DFT results

When tetragonal C1 Cr1 N2 V2 (space group I4/mmm) is calculated with HSE06 (remark: not the ground state; doubtful), the calculated bandgap energy is 0.00 eV.
When orthorhombic Cs2 Cu2 Hf1 Se4 (space group C222) is calculated with r²SCAN, the calculated density is 5.692 g/cc, the mean nearest-neighbour (NN) spacing is 2.775 Å, the lattice constant a is 5.954 Å, the length of lattice vector b is 14.60 Å, the c-axis length is 5.957 Å and the mean distance d_avg of the 4 nearest atoms from the Cu site is 2.513 Å.
When Nb4Ru5Al (space group P4/mmm) (on the lattice of Mo4Ru5Al) is calculated with SCAN, the calculated bandgap energy is 0.00 eV.
When Mo2As3 (space group C2/m) (-1% uniaxial strain along [001]) is calculated with CHGNet 0.3.0 (machine-learned potential), the E(ε) − E(0) is 0.416 meV per atom and the applied uniaxial stress (σ > 0 for tension) is -0.686 GPa.
When trigonal Ba1 I1 O6 Sc1 (space group P312) is calculated with r²SCAN, the volume is 15.8 Å3/atom.
When tetragonal Cl5 Na2 Ni1 (space group I4mm) is calculated with r2SCAN+SOC, the magnetization M is 0.12 μB per atom.
When tetragonal Ba1 O8 Sr1 W2 (space group I-4) is calculated with PBEsol, the formation energy per atom is -2.70 eV atom⁻¹.
We ran HSE06 on tetragonal Bi1 O1 Se1 (space group I4/mmm) and found that its calculated minimum direct band gap is 1.320 eV.
When tetragonal Al1 Ga1 Mn2 (space group P4/mmm) is calculated with SevenNet-l3i5 (machine-learned potential), the lowest zone-center optical phonon frequency (negative if imaginary) is 188.0 1/cm.
When Pt5S3Se6Te (space group P3m1) is calculated with rev-vdW-DF2, the density of states N(E) averaged over approximately EF ± 0.4 eV is 0.296 states/eV per atom.
We ran PBEsol on rhombohedral Cu1 Pd1 Sn6 (space group R-3) (lattice parameters set to CuAuSn6 values) and found that its mean nearest-neighbour (NN) spacing is 2.669 Å and its mean distance d_avg of the 6 nearest atoms from the Pd site is 2.693 Å.
We ran LDA on trigonal S2 Se4 Ti1 W2 (space group P3m1) (uniaxial [11-20] strain of -3.6%) and found that its density of states N(E) averaged over approximately EF ± 0.2 eV is 0.221 states/eV per atom.
We ran HSE06 on hexagonal Au1 Mg1 P1 (space group P6_3/mmc) (pressure: 12 GPa) and found that its density of states N(E) averaged over approximately EF ± 0.2 eV is 0.059 states/eV per atom.
We ran TM on MgAs2 (space group Cmce) and found that its formation energy per atom is -0.32 eV atom⁻¹.
When VTi2Pt2S10 (space group P-3m1) is calculated with LDA, the density of states N(E) averaged over approximately EF ± 0.4 eV is 0.337 states/eV per atom, the DOS spin polarization near EF is 30.59 % and the largest on-site spin moment is 1.115 Bohr magnetons.
When chalcopyrite silver gallium diselenide (space group I-42d) ([001]–[110] shear strain: +3.38%) is calculated with vdW-DF3-opt1, the E(ε) − E(0) is 1.619 meV per atom and the shear stress τ is 0.667 GPa.
When rosiaite-type nickel(II) antimonate (pressure: 3 GPa) is calculated with PET-OMat-S (machine-learned potential), the volume is 11.6 Å3/atom.
When triclinic C18H12Br4 (space group P-1) is calculated with HSE06+D3(BJ), the calculated bandgap energy is 2.08 eV.
We ran PBEsol on tetragonal Ba2 Sr2 Zn1 (space group I4/mmm) (uniaxial [100] strain of +2.25%) and found that its calculated bandgap energy is 0.00 eV.
We ran r²SCAN on tetragonal Ca2 Co7 Lu1 P3 (space group I-4m2) (remark: doubtful: the cell isn't fully relaxed) and found that its magnetization M is 0.37 μB per atom.
When hexagonal Pt2 Zn1 (space group P6_3/mmc) is calculated with PET-OMat-S (machine-learned potential), the B0 is 189 GPa.
We ran PBEsol on rhombohedral Bi1 Ga1 O6 Zn2 (space group R3) (remark: without LO-TO splitting) and found that its top zone-centre optical mode is 607 1/cm.
When orthorhombic Cu3 Mo1 Ni3 Ru1 (space group Aem2) is calculated with SevenNet-0 (machine-learned potential), the polycrystalline shear wave velocity is 2.288 km s⁻¹ and the θD^el is 333.3 K.
We ran optB88-vdW on cubic Co1 Ir1 Mn1 Sn1 (space group F-43m) and found that its density of states N(E) averaged over approximately EF ± 0.2 eV is 0.285 states/eV per atom, its avg. Fermi velocity vF is 5.835 10⁵ m/s, its DOS spin polarization near EF is 86.51 % and its largest on-site spin moment is 3.424 Bohr magnetons.